Calculated properties

1. cubic TiN (100)/half-Heusler LiZnP (110) interface: r²SCAN+rVV10 (remark: this method failed a lab check: work of separation) ideal work of separation (W_sep) 0.791 J m⁻²
2. In0.1875Al0.0625Ga0.75As/In0.125Al0.1875Ga0.6875As0.75Sb0.25 on GaAs(001): HSE06+SOC ΔE_c (In₀.₁₂₅Al₀.₁₈₇₅Ga₀.₆₈₇₅As₀.₇₅Sb₀.₂₅ relative to In₀.₁₈₇₅Al₀.₀₆₂₅Ga₀.₇₅As) 0.236 eV, ΔE_v (In₀.₁₈₇₅Al₀.₀₆₂₅Ga₀.₇₅As relative to In₀.₁₂₅Al₀.₁₈₇₅Ga₀.₆₈₇₅As₀.₇₅Sb₀.₂₅) -0.294 eV, calculated E_g(In₀.₁₈₇₅Al₀.₀₆₂₅Ga₀.₇₅As) 1.12 eV, calculated E_g(In₀.₁₂₅Al₀.₁₈₇₅Ga₀.₆₈₇₅As₀.₇₅Sb₀.₂₅) 1.06 eV